[HSE06+D3(BJ)] RbTaOI3Br in #1: harmonic average of the effective mass of holes over crystal directions = 0.784 m0, VRH shear modulus G = 14.96 GPa, isotropic Young's modulus in the Voigt–Reuss–Hill (VRH) scheme = 36.03 GPa, highest zone-center phonon frequency of the computed cell = 589.1 cm⁻¹, mixing enthalpy with respect to C2 RbTaOBr4 and C2 RbTaOI4 = 0.536 meV per atom, Poisson's ratio (Voigt–Reuss–Hill average) = 0.204
[DFT-PBEsol] KRbCdSnCl6 in #146: harmonic average of the effective mass of holes over crystal directions = 0.781 m0, highest zone-center phonon frequency of the computed cell = 256.2 cm⁻¹
[DFT-r2SCAN] Mg4GeS2O3 in #8 (remark: doubtful): harmonic average of the effective mass of holes over crystal directions = 0.968 m0
[DFT-PBEsol] Sc4SeS5 in #6: harmonic average of the effective mass of holes over crystal directions = 0.375 m0, VRH shear modulus G = 25.85 GPa, isotropic Young's modulus in the Voigt–Reuss–Hill (VRH) scheme = 65.11 GPa, highest zone-center phonon frequency of the computed cell = 370.5 cm⁻¹, mixing enthalpy with respect to P21/m Sc2Se3 and P21/m Sc2S3 = 0.709 meV per atom, Poisson's ratio (Voigt–Reuss–Hill average) = 0.259
[DFT (LDA)] Cu3PS4 in #121: harmonic average of the effective mass of holes over crystal directions = 0.397 m0
[SCAN+rVV10] Cs2ThCl4Br2 in #12 (remark: doubtful): harmonic average of the effective mass of holes over crystal directions = 2.423 m0
[r2SCAN+D3(BJ)-ATM] Cs2TlTaSe4 in I-42m (remark: doubtful): harmonic average of the effective mass of holes over crystal directions = 1.416 m0
[TASK] NaAgSe in F-43m: harmonic average of the effective mass of holes over crystal directions = 0.384 m0
[DFT-PBEsol] BaKAuF6 in #5 (remark: doubtful: it relaxed to a cell whose proportions differ from the given one's by over 8%): harmonic average of the effective mass of holes over crystal directions = 4.457 m0
[r2SCAN+rVV10] BeCu2SiTe4 in I-42m: harmonic average of the effective mass of holes over crystal directions = 0.216 m0
[DFT (LDA)] CsLiSe in #129: harmonic average of the effective mass of holes over crystal directions = 0.892 m0, VRH shear modulus G = 14.62 GPa, isotropic Young's modulus in the Voigt–Reuss–Hill (VRH) scheme = 36.78 GPa, elastic constant C11 = 46.43 GPa, elastic constant C12 = 12.41 GPa
[MS0] HgMg3TeSe3 in #160 (remark: doubtful): harmonic average of the effective mass of holes over crystal directions = 0.379 m0
[DFT-r2SCAN] CoZn3Te4 in #111: harmonic average of the effective mass of holes over crystal directions = 0.602 m0, VRH shear modulus G = 24.19 GPa, isotropic Young's modulus in the Voigt–Reuss–Hill (VRH) scheme = 62.48 GPa, elastic constant C11 = 71.05 GPa, elastic constant C12 = 39.82 GPa, elastic constant C13 = 39.34 GPa
[DFT-r2SCAN] Rb3YCl6 in #148 (remark: doubtful): harmonic average of the effective mass of holes over crystal directions = 4.907 m0
[vdW-DF3-opt2] K2HfWO6 in #225 (remark: doubtful): harmonic average of the effective mass of holes over crystal directions = 1.548 m0
[AM05] Mg2CdZnSe2S2 in #38: harmonic average of the effective mass of holes over crystal directions = 0.455 m0, mixing enthalpy with respect to Amm2 Mg2CdZnSe4 and Amm2 Mg2CdZnS4 = 7.821 meV per atom
[DFT-r2SCAN] Fr2TlGaCl6 in #225: harmonic average of the effective mass of holes over crystal directions = 0.766 m0
[DFT (LDA)] CaMg2Sb2 in #164: harmonic average of the effective mass of holes over crystal directions = 0.209 m0
[r2SCAN-L] BeCu2SnSe4 in I-4: harmonic average of the effective mass of holes over crystal directions = 0.314 m0
[DFT-r2SCAN] Sn2TaSb3O12 in #1: harmonic average of the effective mass of holes over crystal directions = 1.487 m0, highest zone-center phonon frequency of the computed cell = 894.8 cm⁻¹, mixing enthalpy with respect to C2/c SnSb2O6 and C2/c SnTa2O6 = -13.55 meV per atom
[DFT-PBEsol] SnGe3Si2N8 in #160: harmonic average of the effective mass of holes over crystal directions = 0.706 m0, VRH shear modulus G = 151.7 GPa, isotropic Young's modulus in the Voigt–Reuss–Hill (VRH) scheme = 376.4 GPa, elastic constant C11 = 487.9 GPa, elastic constant C12 = 143.6 GPa
[DFT-HSE06] Sc2SnSe2S2 in #8: harmonic average of the effective mass of holes over crystal directions = 0.415 m0, mixing enthalpy with respect to C2/m Sc2SnSe4 and C2/m Sc2SnS4 = 0.854 meV per atom
[PBEsol+D3] K2AuH5 in #107: harmonic average of the effective mass of holes over crystal directions = 2.166 m0
[DFT (LDA)] Ra3Sr3S2O4 in #2 (remark: doubtful): harmonic average of the effective mass of holes over crystal directions = 0.932 m0